DFT results

low-density a-InGaZnO₄ model with ρ = 4.75 g·cm⁻³, In atom (neighbours O at 2.09, 2.10, 2.15, 2.19 and 2.23 Å; nearest metal Ga at 2.99 Å; 4.68 Å from the defect) at an O vacancy holding one H (charge 0; as H on metal; the missing O was bonded to 1 In, 1 Ga and 1 Zn; nearest metals Zn at 1.7 Å, Ga at 1.9 Å, In at 2.8 Å, Ga at 3.2 Å and Zn at 3.7 Å)
functional: HSE06 on r2SCAN geometries
remark: not checked against measurements; a learned potential made the glass; it may ionize in a larger cell; this method's Ga and In couplings were 30 to 70% too small in two measured radicals; the isotropic part lacks core polarization; this form is never the stable one in HSE06
¹¹⁵In isotropic hyperfine coupling constant: 219 MHz
smallest-magnitude principal value of the ¹¹⁵In hyperfine tensor: 218 MHz
¹¹⁵In hyperfine coupling tensor principal component (intermediate in magnitude): 218 MHz
principal ¹¹⁵In hyperfine coupling constant of greatest magnitude: 221 MHz